First-principles data

Ge3Si (#8), +4.5% shear strain between [001] and [010] / PBE / energy relative to the unstrained cell 8.765 meV/atom / shear stress 2.695 GPa